Calculated properties

Crystal, Space group, Functional, States at the Fermi level [per eV per atom]
Cr₃W₄V, P4/mmm, r²SCAN, 0.54